formula  case  functional  remark  lower bound on the uptake rate on Pt(111) relative to that on HfO2 at 250 °C, as log10  upper bound of log_10(r_Pt(111)/r_HfO2), r = uptake rate, at 250 °C
clean platinum (111) versus OH-terminated amorphous HfO2 (6.7 OH/nm²)  initial uptake of MoO2Cl2 after the inhibitor butanethiol (100 Pa; a full layer wherever it stays), under 10 Pa of precursor  transition-state theory on optB88-vdW//r2SCAN+rVV10 (no better than guessing on published processes)  r2SCAN+rVV10 missed its lab check on sticking probabilities; first steps on ideal surfaces, not a film's selectivity; one patch of a glass that a learned potential made; the limits are for a further step that takes 1 s or no time; this approach missed its lab check on selectivity; uptake on Pt(111) is rough  -26.0  -12.2